Computed values

Q: What does PBEsol give for P substituting for O (site 1 of 6) in Zn2BiVO6 (P-1) (1 in 24)?
A: The calculated HOMO-LUMO gap is 0.231 eV.

Q: What does HSE06 give for a film with its surfaces parallel to the (001) planes of CuSn2 (approx. thickness 12 Å, In instead of the outermost Sn)?
A: The work function φ is 4.2 eV.

Q: What does HISS give for Ge-site Pb (Pb_Ge) in trigonal Pd6Ge2As (P31m, No. 157) (1/12 substitution)?
A: The density of states within about 0.4 eV of the Fermi energy is 0.190 states/eV per atom.

Q: What does PBEsol give for ScNiC2 (P4/nmm)?
A: The volume is 10 Å3/atom.

Q: What does PBEsol give for Sn-site Zn (Zn_Sn) (4-fold site) in orthorhombic La2Cu4AlSn3 (C222, No. 21) (1/9 substitution)?
A: The density of states within about 0.4 eV of the Fermi energy is 0.421 states/eV per atom.

Q: What does LAK give for orthorhombic LaYCu4Si4 (Cmmm, No. 65)?
A: The density of states within about 0.4 eV of the Fermi energy is 0.234 states/eV per atom.

Task: estimate the SevenNet-l3i5 (machine-learned potential) result for hexagonal Ti3Pd3Ge2Si (P-62m, No. 189) (remark: without LO-TO splitting).
Answer: top zone-centre optical mode 346 cm^-1

Q: What does PBEsol give for a (010)-oriented monoclinic BaSr5O6 surface (C2/m, No. 12) (thickness t = 16.5 Å)?
A: The E_vac − E_CBM is 1.4 eV.